First-principles data

Formula  Space group  System  Theory  Remark  Net magnetic moment [μB per atom]  observed
TiRhAl2  I4/mmm  at 4.5 GPa  r2SCAN-L  -  0.33  -
Cl2Fe2OS2Sr2  I4/mmm  uniaxial [001] strain of +1%  DFT-r2SCAN  -  0.89  -
tetragonal iron hemiboride  I4/mcm  at 8 GPa  DFT-HSE06  -  1.68  Fe2B (CuAl2 type, I4/mcm) at ambient pressure: saturation moment per atom 1.27 μB
CGa2Mn2Y  P4/mmm  -  SCAN+rVV10  -  0.89  -
Ba2F2OSe2V2  I4/mmm  +1.5% strain along the [100] axis, no transverse cell relaxation  DFT-r2SCAN  not the ground state  0.67  -
NiGa2S4  C2/m  -4.5% uniaxial strain along [010]  PBE0  -  0.00  -
CoGe2  Fm-3m  on the lattice of CoSi2  WC  -  0.00  -
CeNiO3  R-3c  -  HISS  -  0.40  -
CoMn2Ni  P4/mmm  -  r2SCAN+SOC  not the ground state  2.12  -
Ni3Rh2  Immm  -1.5% isotropic strain within the (100) plane  MS-PBEl  -  0.81  -
MnPrSi  P4/nmm  -  PBEsol+SOC  doubtful  0.12  -
MgTe4V2  C2/m  -  DFT (LDA)  -  0.57  -
Br5ClCs2Ir  I4mm  -  DFT-HSE06  -  0.11  -
ZrTiVS6  P3m1  -  DFT-PBEsol  -  0.11  -
Fe2CrCSn  P4/mmm  -  DFT (LDA)  -  0.79  -
Co3N  P6322  -2.25% biaxial strain in the (11-20) plane  MS1  -  0.77  -